r²SCAN gives MnFeNi6 in Fm-3m a cell volume per atom of 11.0 Å^3/atom.